Within DFT-PBEsol, Ni₂ZrSc (space group Fm3̄m, No. 225) is found to have a cell volume per atom of 16 A^3/atom. Within DFT-HSE06, Zn2SnTe4 (space group I-4) is found to have a cell volume per atom of 32 A^3/atom.